Calculated properties

| Crystal | Symmetry | System | Method | Remark | A_iso(⁷⁷Se) [MHz] | Uniaxial hyperfine parameter (A∥ − A_iso)/2 of selenium-77 [MHz] |
|---|---|---|---|---|---|---|
| monoclinic hafnia | - | Se_{O} defect, charge -1, spin 1/2, on the O site with 3 Hf at a mean 2.08 Å, about C1 symmetry, nucleus: Se with 4 Hf at 2.45 to 2.96 Å and 3 O at 2.66 to 2.78 Å, part of the defect, 2.47 Å from the atom with the most spin | PBEsol on HSE06 geometries | the isotropic part lacks core polarization; in a test radical the isotropic part was over 25% off the all-electron value | -14.4 | -1.40 |
| diamond cubic silicon | Fd-3m | Se_{Si}–H_{i} center, charge 0, spin 1/2, about C3v symmetry, nucleus: Se with 3 Si at 2.45 Å, part of the defect, 2.45 Å from the atom with the most spin | HSE06 | the cell is far too small for this state; the isotropic part lacks core polarization; in a test radical the isotropic part was over 25% off the all-electron value | 873 | 19.8 |